Calculations on an O vacancy (charge +1; the missing O was bonded to 2 Ga and 1 Zn; nearest metals Ga at 1.9 Å, Zn at 2.5 Å, Zn at 2.9 Å, Ga at 3.2 Å and Ga at 3.5 Å) in amorphous Ga-Zn-O with Ga:Zn = 2:1 with HSE (remark: not checked against measurements; a learned potential made the glass) yield an energy with respect to the mean of the two adjacent charge states (positive means this state is never stable) of 0.33 eV.